DFT results

With r2SCAN, we obtain for CaAgAs (space group P-62m) an elastic constant (C11) of 117 GPa, an elastic constant (C12) of 38.0 GPa, an elastic constant (C13) of 42.1 GPa, an elastic constant (C33) of 122 GPa and an elastic constant (C44) of 43.0 GPa.